Simulation summary

Q: What does LAK + Boltzmann transport with a constant relaxation time give for La3Pd4Ge4 (Immm) (r2SCAN structure, axes a < b < c) (remark: the same calculation in r2SCAN missed its lab check on Hall coefficients for a constant mean free path; so anisotropic that a polycrystal's value can lie far from the mean)?
A: The ordinary R_H (B ∥ a, B → 0, 295 K) is 3.65 ×10⁻¹⁰ m³/C, the ordinary Hall coefficient for B ∥ b and ω_cτ ≪ 1 at 295 K (R_H < 0 for electrons) is 4.37 ×10⁻¹⁰ m³/C, the normal Hall coefficient at 295 K in a weak magnetic field parallel to c (negative for n-type conduction) is -1.36 ×10⁻¹⁰ m³/C and the orientationally averaged weak-field ordinary Hall coefficient at 295 K is 2.22 ×10⁻¹⁰ m³/C.

Q: What does HSE06 + Boltzmann transport with a constant relaxation time give for Pd₅TlP (No. 123) (r2SCAN structure) (remark: the same calculation in r2SCAN missed its lab check on Hall coefficients for a constant mean free path; the mean Hall coefficient's sign depends on the scattering that is assumed)?
A: The ordinary R_H (B ∥ a, B → 0, 295 K) is 1.30 ×10⁻¹⁰ m³/C, the normal Hall coefficient at 295 K in a weak magnetic field parallel to c (negative for n-type conduction) is 4.17 ×10⁻¹⁰ m³/C and the orientationally averaged weak-field ordinary Hall coefficient at 295 K is 2.25 ×10⁻¹⁰ m³/C.

Task: estimate the r²SCAN + spin-orbit coupling + Boltzmann transport with a constant relaxation time result for full-Heusler LuNi₂Sn (r2SCAN structure) (remark: the same calculation in r2SCAN missed its lab check on Hall coefficients for a constant mean free path).
Answer: ordinary low-field Hall coefficient R_H at 295 K (negative for electrons) 3.97 ×10⁻¹⁰ m³/C

Q: What does r²SCAN + spin-orbit coupling + Boltzmann transport with a constant relaxation time give for WBe₁₂ (No. 139) (r2SCAN structure) (remark: the same calculation in r2SCAN missed its lab check on Hall coefficients for a constant mean free path; a component's sign depends on the scattering that is assumed)?
A: The ordinary R_H (B ∥ a, B → 0, 295 K) is 3.78 ×10⁻¹⁰ m³/C, the normal Hall coefficient at 295 K in a weak magnetic field parallel to c (negative for n-type conduction) is 12.4 ×10⁻¹⁰ m³/C and the orientationally averaged weak-field ordinary Hall coefficient at 295 K is 6.65 ×10⁻¹⁰ m³/C.

Q: What does r²SCAN + spin-orbit coupling + Boltzmann transport with a constant mean free path give for Hg₃Tl (No. 221) (r2SCAN structure) (remark: the same calculation in r2SCAN missed its lab check)?
A: The ordinary low-field Hall coefficient R_H at 295 K (negative for electrons) is -6.12 ×10⁻¹⁰ m³/C.

Task: estimate the HSE06 + Boltzmann transport with a constant relaxation time result for ScPtGe (No. 62) (r2SCAN structure, axes b < a < c) (remark: the same calculation in r2SCAN missed its lab check on Hall coefficients for a constant mean free path; so anisotropic that a polycrystal's value can lie far from the mean).
Answer: ordinary R_H (B ∥ a, B → 0, 295 K) 7.06 ×10⁻¹⁰ m³/C, ordinary Hall coefficient for B ∥ b and ω_cτ ≪ 1 at 295 K (R_H < 0 for electrons) 2.43 ×10⁻¹⁰ m³/C, normal Hall coefficient at 295 K in a weak magnetic field parallel to c (negative for n-type conduction) 2.31 ×10⁻¹⁰ m³/C and orientationally averaged weak-field ordinary Hall coefficient at 295 K 3.93 ×10⁻¹⁰ m³/C

Task: estimate the LAK + Boltzmann transport with a constant mean free path result for cesium (Cs) (No. 194) (r2SCAN structure) (remark: the same calculation in r2SCAN missed its lab check).
Answer: ordinary R_H (B ∥ a, B → 0, 295 K) -7.43 ×10⁻¹⁰ m³/C, normal Hall coefficient at 295 K in a weak magnetic field parallel to c (negative for n-type conduction) -6.66 ×10⁻¹⁰ m³/C and orientationally averaged weak-field ordinary Hall coefficient at 295 K -7.17 ×10⁻¹⁰ m³/C

Task: estimate the HSE06 + Boltzmann transport with a constant relaxation time result for hexagonal HfRuP (r2SCAN structure) (remark: the same calculation in r2SCAN missed its lab check on Hall coefficients for a constant mean free path; a component's sign depends on the scattering that is assumed; so anisotropic that a polycrystal's value can lie far from the mean).
Answer: ordinary R_H (B ∥ a, B → 0, 295 K) 1.75 ×10⁻¹⁰ m³/C, normal Hall coefficient at 295 K in a weak magnetic field parallel to c (negative for n-type conduction) 15.0 ×10⁻¹⁰ m³/C and orientationally averaged weak-field ordinary Hall coefficient at 295 K 6.16 ×10⁻¹⁰ m³/C

Task: estimate the HSE06 + Boltzmann transport with a constant mean free path result for TiPdSi (No. 62) (r2SCAN structure, axes b < a < c) (remark: the same calculation in r2SCAN missed its lab check; a component's sign depends on the scattering that is assumed).
Answer: ordinary R_H (B ∥ a, B → 0, 295 K) 43.9 ×10⁻¹⁰ m³/C, ordinary Hall coefficient for B ∥ b and ω_cτ ≪ 1 at 295 K (R_H < 0 for electrons) 134 ×10⁻¹⁰ m³/C, normal Hall coefficient at 295 K in a weak magnetic field parallel to c (negative for n-type conduction) 40.8 ×10⁻¹⁰ m³/C and orientationally averaged weak-field ordinary Hall coefficient at 295 K 73.0 ×10⁻¹⁰ m³/C

Q: What does r²SCAN + Boltzmann transport with electron-phonon scattering give for CrB-type CaSi (Cmcm) (axes c < a < b) (remark: this method missed its lab check on Hall coefficients for a constant mean free path; so anisotropic that a polycrystal's value can lie far from the mean)?
A: The ordinary R_H (B ∥ a, B → 0, 295 K) is -13.0 ×10⁻¹⁰ m³/C, the ordinary Hall coefficient for B ∥ b and ω_cτ ≪ 1 at 295 K (R_H < 0 for electrons) is 12.6 ×10⁻¹⁰ m³/C, the normal Hall coefficient at 295 K in a weak magnetic field parallel to c (negative for n-type conduction) is 0.170 ×10⁻¹⁰ m³/C and the orientationally averaged weak-field ordinary Hall coefficient at 295 K is -0.081 ×10⁻¹⁰ m³/C.

Q: What does HSE06 + Boltzmann transport with a constant mean free path give for Zr₅Sb₃P (No. 193) (r2SCAN structure) (remark: the same calculation in r2SCAN missed its lab check)?
A: The ordinary R_H (B ∥ a, B → 0, 295 K) is -1.75 ×10⁻¹⁰ m³/C, the normal Hall coefficient at 295 K in a weak magnetic field parallel to c (negative for n-type conduction) is -9.87 ×10⁻¹⁰ m³/C and the orientationally averaged weak-field ordinary Hall coefficient at 295 K is -4.46 ×10⁻¹⁰ m³/C.

Task: estimate the r²SCAN + Boltzmann transport with a constant mean free path result for ZrMoP (No. 189) (r2SCAN structure) (remark: this method missed its lab check; the mean Hall coefficient's sign depends on the scattering that is assumed; the bands' parts of the mean Hall coefficient nearly cancel, so unequal scattering could change even its sign; so anisotropic that a polycrystal's value can lie far from the mean).
Answer: ordinary R_H (B ∥ a, B → 0, 295 K) 5.12 ×10⁻¹⁰ m³/C, normal Hall coefficient at 295 K in a weak magnetic field parallel to c (negative for n-type conduction) -4.72 ×10⁻¹⁰ m³/C and orientationally averaged weak-field ordinary Hall coefficient at 295 K 1.84 ×10⁻¹⁰ m³/C